compound; symmetry; theory; result; experimental value
La2Pd4InAs3; P-4m2; r2SCAN; "intensity reflection coefficient at 450 nm 43 %; intensity reflection coefficient at 550 nm 48 %; intensity reflection coefficient at 633 nm 47 %; intensity reflection coefficient at 650 nm 46 %"; -
Y3Mg3PtCuZn; P-6; r2SCAN; "rigidity modulus 27.1 GPa; E 71.6 GPa; lateral contraction ratio ν 0.32; volumetric mass density 5.62 g cm⁻³; bulk modulus of elasticity 66.1 GPa; elastic anisotropy (universal index) 1.1"; -
Mg2Rh2RuSc5; P4/mbm; r2SCAN; electronic DOS at the Fermi energy 0.60 per eV per atom; -
Ga6PtRu5; Immm; r2SCAN; "Ru–Ga nearest-neighbor distance 2.56 Å; Pt–Ga nearest-neighbor distance 2.65 Å"; -
ordered Cd0.25Zn0.75O; P3m1; r2SCAN; electron band mass 0.16 m_0; -
InZn; P2_1/m; r2SCAN; "σ_abs/V for a small spherical nanoparticle in water at λ = 400–700 nm 5.8 μm²/μm³; σ_abs/V for a small spherical nanoparticle in water at λ = 700–1350 nm 2.4 μm²/μm³"; -
Ca2O6SnV; P2_1/c; r2SCAN+U; "occupation n_2p per O atom 5.1; centroid of the occupied O 2p PDOS (E_VBM = 0) -3.35 eV"; -
Mn2Pd3Sn; C2/m; r2SCAN; bulk modulus K 138 GPa; -
Au2GaZn; P4/mmm; r2SCAN; "principal component of the electric field gradient at the zinc site -0.03 ×10²¹ V/m²; principal component of the electric field gradient at the gallium site -3.10 ×10²¹ V/m²; η of the EFG at Ga 0.00; magnitude of the Ga quadrupole coupling constant 12.8 MHz; highest pure quadrupole resonance frequency of gallium 6.42 MHz"; -
C6H4N2O4; P2_1/c; r2SCAN+rVV10; "occupation n_2p per N atom 1.9; centroid of the occupied N 2p PDOS (E_VBM = 0) -7.02 eV"; -
Al8La3Sr; P3m1; r2SCAN; "CIELAB lightness L* 83; a* -1; colour coordinate b* 0.00; chroma (C*_ab) 1"; -
BiGa2RuO8; Cmmm; HSE06; calculated bandgap energy 1.44 eV; -
Co2Fe3O24P6V; P1; r2SCAN+U shifted to the HSE06 gap; "refractive index in the long-wavelength limit 1.95; high-frequency relative permittivity 3.82; real part of the complex refractive index at 589 nm 2.16; Δn (long-wavelength limit) 0.013; birefringence at 589 nm 0.106; direct-transition absorption onset at α = 1 × 10⁴ cm⁻¹ 2.28 eV"; -
Ti3CoZn2; P4/mmm; r2SCAN; magnetic moment on the cobalt atom 1.48 μ_B; -
LaO4ScSr; I4mm; r2SCAN; "formation energy relative to the convex hull 42 meV per atom; atomization energy per atom 6.56 eV atom⁻¹; volumetric mass density 5.45 g cm⁻³"; -
C8H12ClCu; P-1; r2SCAN+rVV10 shifted to the HSE06 gap; "n (λ = 589 nm, E at 45° to a) 1.62; index of refraction at 589 nm along another principal axis inclined at 45° to a 1.76; real part of the refractive index at 589 nm with the electric field 16° off the b axis 1.79"; -
Bi2Eu; I4_1/amd; r2SCAN+rVV10; "slope of ln(magnetic moment) vs. ln(volume) 0.04; bulk modulus of elasticity 43.4 GPa"; -
F8K2PaTl; I-4m2; r2SCAN; calculated direct gap E_g,dir with spin-orbit coupling included 3.24 eV; -
B5LiNa2O14P2; P2_1/m; r2SCAN; volumetric mass density 2.30 g cm⁻³; B5LiNa2O14P2 (monoclinic): density = 2.309 g/cm³ (single crystal, from X-ray cell)
CeIO9V2; Pbcm; HSE06; calculated minimum direct band gap 1.76 eV; -
Ag4Cu2La3; C2/m; r2SCAN; "plasma energy ħω_p 4.49 eV; root-mean-square Fermi velocity 5.33 ×10⁵ m/s; product of resistivity and mean free path 13.7 ×10⁻¹⁶ Ω m²; plasma frequency along the direction where it is lowest 3.76 eV; maximum Drude plasma frequency 4.87 eV; ρ_0λ along the best axis 11.6 ×10⁻¹⁶ Ω m²"; -
Ag4Cl3F; Pmmn; r2SCAN; electron band mass 0.39 m_0; -
AgGa3La2; P3m1; r2SCAN; "orbital-resolved DOS at E_F for La 5d (eV⁻¹ per La atom) 0.29; orbital-resolved DOS at E_F for La 4f (eV⁻¹ per La atom) 0.028; orbital-resolved DOS at E_F for Ag 4d (eV⁻¹ per Ag atom) 0.027; orbital-resolved DOS at E_F for Ga 4s (eV⁻¹ per Ga atom) 0.017; orbital-resolved DOS at E_F for Ga 4p (eV⁻¹ per Ga atom) 0.11"; -
BiOSbSr4; Cmcm; r2SCAN shifted to the HSE06 gap with spin–orbit coupling; "calculated excess of the optical onset over the energy gap 0.31 eV; direct-transition absorption onset at α = 10 × 10⁴ cm⁻¹ 2.18 eV; direct optical absorption coefficient α at λ = 589 nm 8.6 per μm; ideal solar cell efficiency for a 0.5 μm thick absorber with direct absorption only 24.8 %"; -